Formula & Functional & Work of separation [J/m^2] & Minimum atom–atom distance between film and substrate [angstrom] & Interfacial dipole energy [eV] \\
\hline
BaSe(100) [Fm-3m] covered by NaI(100) [Fm-3m], lattice match 2 & r²SCAN+rVV10 & 0.333 & 2.93 & 1.16 \\